Calculated properties

Task: estimate the r2SCAN result for ScZrRhCu [F-43m] (at 3 GPa).
Answer: density of states within about 0.2 eV of the Fermi level 0.678 states/eV per atom and mean Fermi velocity 4.297 10⁵ m/s

Q: What does PBEsol give for AgHf4Pd [#65]?
A: The theoretical band gap is 0.00 eV.

Task: estimate the LDA result for HfZrB4 [Immm] (on the lattice of HfTaB4).
Answer: theoretical band gap 0.00 eV

Task: estimate the HSE06 result for CSn7 [#25] (+1.5% [001] uniaxial strain).
Answer: density of states within about 0.2 eV of the Fermi level 0.095 states/eV per atom, energy relative to the unstrained cell 1.266 meV/atom and uniaxial stress, positive in tension 0.921 GPa

Task: estimate the PET-OMat-S (machine-learned potential) result for Ge2Si [#156] (biaxially strained by -2.25% in the (0001) plane).
Answer: energy relative to the unstrained cell 12.37 meV/atom and mean in-plane stress, positive in tension -4.037 GPa

Task: estimate the PET-OMat-S (machine-learned potential) result for GaIn3Li4 [#123] (remark: doubtful: it relaxed to a cell whose proportions differ from the given one's by over 8%).
Answer: shear modulus (Hill average) 18.41 GPa, Young's modulus (Hill average) 46.16 GPa, elastic constant C11 40.60 GPa, elastic constant C12 26.67 GPa, elastic constant C13 26.04 GPa and elastic constant C33 42.07 GPa

Q: What does PBEsol give for ScZr3 [#25]?
A: The lowest optical phonon at the zone centre (negative if imaginary) is 82.03 cm⁻¹, the electron-phonon coupling constant λ is 0.374 and the electrons' mean free path at 300 K is 4.936 nm.

Q: What does PBEsol give for LuN3W [#161]?
A: The elastic constant C33 is 210.9 GPa, the elastic constant C44 is 32.14 GPa, the Poisson's ratio (Hill average) is 0.390, the longitudinal speed of sound in a polycrystal is 4.751 km/s, the transverse speed of sound in a polycrystal is 2.016 km/s and the elastic Debye temperature is 297.8 K.

Q: What does r2SCAN give for AgRhPbS4 [Imma]?
A: The formation energy is -0.41 eV per atom.

Task: estimate the HSE06+D3(BJ) result for Bi4BrI3Se4 [#8].
Answer: formation energy -0.62 eV per atom

Task: estimate the PBEsol result for CNbSnTi [#164].
Answer: elastic constant C33 276.6 GPa, elastic constant C44 108.0 GPa, Poisson's ratio (Hill average) 0.251, longitudinal speed of sound in a polycrystal 6.144 km/s, transverse speed of sound in a polycrystal 3.544 km/s and elastic Debye temperature 474.4 K

Task: estimate the HSE06 result for Li2Se3Si [#44] (at the lattice parameters of Li2GeSe3).
Answer: mean distance to the nearest neighbour 2.354 Å and mean distance from the Si site to its 4 nearest neighbours 2.328 Å